DFT results

Task: estimate the r2SCAN+U result for TlCdCrF6 (Imma).
Answer: size of the Cr NMR quadrupolar coupling CQ 13.9 MHz and highest zero-field quadrupole resonance frequency of the Cr nuclei 6.95 MHz

Q: What does r2SCAN+rVV10 give for K2ScCrSe4 (P2/m)?
A: The size of the Cr NMR quadrupolar coupling CQ is 2.08 MHz and the highest zero-field quadrupole resonance frequency of the Cr nuclei is 1.05 MHz.

Task: estimate the r2SCAN result for hexagonal Ca2AuZn2P3 (No. 194).
Answer: size of the Zn NMR quadrupolar coupling CQ 1.19 MHz and highest zero-field quadrupole resonance frequency of the Zn nuclei 0.357 MHz

Q: What does r2SCAN give for tetragonal Mn3Pd4Ge (No. 139)?
A: The size of the Ge NMR quadrupolar coupling CQ is 4.41 MHz and the highest zero-field quadrupole resonance frequency of the Ge nuclei is 0.735 MHz.

Q: What does r2SCAN+rVV10 give for rhombohedral LiSr2InBr6 (No. 146)?
A: The size of the In NMR quadrupolar coupling CQ is 30.3 MHz and the highest zero-field quadrupole resonance frequency of the In nuclei is 5.05 MHz.

Q: What does r2SCAN+rVV10 give for tetragonal Ba2CaAg3Sb4 (No. 115)?
A: The size of the Ca NMR quadrupolar coupling CQ is 0.486 MHz and the highest zero-field quadrupole resonance frequency of the Ca nuclei is 0.104 MHz.

Q: What does r2SCAN give for Sc3Ni6Ga2 (Im-3m)?
A: The size of the Ni NMR quadrupolar coupling CQ is 11.2 MHz, the highest zero-field quadrupole resonance frequency of the Ni nuclei is 5.62 MHz, the electric field gradient Vzz at Ga is 5.17 ×10²¹ V/m², the asymmetry parameter η of the Ga EFG tensor is 0.00, the size of the Ga NMR quadrupolar coupling CQ is 21.4 MHz and the highest zero-field quadrupole resonance frequency of the Ga nuclei is 10.7 MHz.

Task: estimate the r2SCAN result for NbV2Al2 (C2/m).
Answer: size of the V NMR quadrupolar coupling CQ 1.26 MHz, highest zero-field quadrupole resonance frequency of the V nuclei 0.262 MHz, electric field gradient Vzz at Al -2.60 ×10²¹ V/m², asymmetry parameter η of the Al EFG tensor 0.05, size of the Al NMR quadrupolar coupling CQ 9.23 MHz and highest zero-field quadrupole resonance frequency of the Al nuclei 2.77 MHz

Task: estimate the r2SCAN+U+rVV10 result for rhombohedral TlAg2MoCl6 (No. 148).
Answer: size of the Mo NMR quadrupolar coupling CQ 0.027 MHz, highest zero-field quadrupole resonance frequency of the Mo nuclei 0.008 MHz, electric field gradient Vzz at Cl 7.92 ×10²¹ V/m², asymmetry parameter η of the Cl EFG tensor 0.18, size of the Cl NMR quadrupolar coupling CQ 15.6 MHz and highest zero-field quadrupole resonance frequency of the Cl nuclei 7.86 MHz

Task: estimate the r2SCAN result for hexagonal Sc3CrAl3Ge2 (No. 189).
Answer: size of the Cr NMR quadrupolar coupling CQ 8.82 MHz, highest zero-field quadrupole resonance frequency of the Cr nuclei 4.42 MHz, electric field gradient Vzz at Al -2.29 ×10²¹ V/m², asymmetry parameter η of the Al EFG tensor 0.52, size of the Al NMR quadrupolar coupling CQ 8.13 MHz and highest zero-field quadrupole resonance frequency of the Al nuclei 2.33 MHz

Task: estimate the r2SCAN result for tetragonal RbCd2GaO4 (No. 121).
Answer: size of the O NMR quadrupolar coupling CQ 5.08 MHz and highest zero-field quadrupole resonance frequency of the O nuclei 1.52 MHz

Task: estimate the r2SCAN result for tetragonal Ti2Mn2CoRhGe2 (No. 115).
Answer: size of the Ge NMR quadrupolar coupling CQ 3.65 MHz and highest zero-field quadrupole resonance frequency of the Ge nuclei 0.558 MHz

Task: estimate the r2SCAN result for Rb2CuAgH4 (Fddd).
Answer: size of the Cu NMR quadrupolar coupling CQ 21.3 MHz, highest zero-field quadrupole resonance frequency of the Cu nuclei 10.7 MHz, electric field gradient Vzz at Ag -16.0 ×10²¹ V/m², asymmetry parameter η of the Ag EFG tensor 0.06, electric field gradient Vzz at H -0.40 ×10²¹ V/m² and asymmetry parameter η of the H EFG tensor 0.86

Task: estimate the r2SCAN+rVV10 result for monoclinic Rb2Na3InBr6 (No. 12).
Answer: size of the In NMR quadrupolar coupling CQ 33.1 MHz and highest zero-field quadrupole resonance frequency of the In nuclei 5.51 MHz

Q: What does r2SCAN+U give for monoclinic CrTa2O5N (No. 7)?
A: The size of the N NMR quadrupolar coupling CQ is 1.44 MHz and the highest zero-field quadrupole resonance frequency of the N nuclei is 1.24 MHz.

Task: estimate the r2SCAN result for monoclinic NaBN2H6 (sodium hydrazinidoborane) (No. 14).
Answer: size of the B NMR quadrupolar coupling CQ 0.301 MHz and highest zero-field quadrupole resonance frequency of the B nuclei 0.153 MHz

Task: estimate the r2SCAN+U+rVV10 result for Sr2VCl6 (P21/c).
Answer: size of the V NMR quadrupolar coupling CQ 1.77 MHz and highest zero-field quadrupole resonance frequency of the V nuclei 0.353 MHz

Q: What does r2SCAN give for orthorhombic Sc2HfIr (No. 63)?
A: The size of the Hf NMR quadrupolar coupling CQ is 1690 MHz and the highest zero-field quadrupole resonance frequency of the Hf nuclei is 341 MHz.

Q: What does r2SCAN give for tetragonal CaNiGe2Si (No. 107)?
A: The size of the Ni NMR quadrupolar coupling CQ is 7.46 MHz, the highest zero-field quadrupole resonance frequency of the Ni nuclei is 3.73 MHz, the electric field gradient Vzz at Ge is 11.8 ×10²¹ V/m², the asymmetry parameter η of the Ge EFG tensor is 0.21, the size of the Ge NMR quadrupolar coupling CQ is 55.9 MHz and the highest zero-field quadrupole resonance frequency of the Ge nuclei is 9.28 MHz.

Q: What does r2SCAN give for orthorhombic NbCoRhPd (No. 47)?
A: The size of the Pd NMR quadrupolar coupling CQ is 46.0 MHz and the highest zero-field quadrupole resonance frequency of the Pd nuclei is 13.1 MHz.

Task: estimate the r2SCAN+rVV10 result for rhombohedral GaCr3VTe8 (No. 160).
Answer: size of the Cr NMR quadrupolar coupling CQ 2.45 MHz, highest zero-field quadrupole resonance frequency of the Cr nuclei 1.32 MHz, electric field gradient Vzz at V 1.38 ×10²¹ V/m², asymmetry parameter η of the V EFG tensor 0.00, size of the V NMR quadrupolar coupling CQ 1.73 MHz and highest zero-field quadrupole resonance frequency of the V nuclei 0.371 MHz

Task: estimate the r2SCAN+U result for orthorhombic Ba2BiCu4O8 (No. 65).
Answer: size of the Bi NMR quadrupolar coupling CQ 49.2 MHz and highest zero-field quadrupole resonance frequency of the Bi nuclei 8.11 MHz

Task: estimate the r2SCAN+U result for trigonal NaCaUCl6 (No. 163).
Answer: size of the Ca NMR quadrupolar coupling CQ 0.570 MHz, highest zero-field quadrupole resonance frequency of the Ca nuclei 0.122 MHz, electric field gradient Vzz at Cl -4.25 ×10²¹ V/m², asymmetry parameter η of the Cl EFG tensor 0.32, size of the Cl NMR quadrupolar coupling CQ 8.40 MHz and highest zero-field quadrupole resonance frequency of the Cl nuclei 4.27 MHz

Task: estimate the r2SCAN result for MnIrPtAl (I-4m2).
Answer: size of the Al NMR quadrupolar coupling CQ 0.606 MHz and highest zero-field quadrupole resonance frequency of the Al nuclei 0.182 MHz